Calculated properties

Q: What does r2SCAN+rVV10 give for the reaction O-Si(NCO)3* + H2O → O-Si(NCO)2(OH)* + HNCO (co-reactant's ligand exchange; following O-H* + Si(NCO)4 → O-Si(NCO)3* + HNCO; the grafted Si is bonded to one O of the surface) on α-cristobalite SiO2(101) with a single-silanol density of 4.9 nm⁻² (periodic cell with a 1.63 nm² cross section) (remark: charges from the smooth valence density)?
A: The Bader partial charge q of the Si reaction center in the transition state is 3.22 e and the Bader partial charge q of the N reaction center in the transition state is -1.63 e.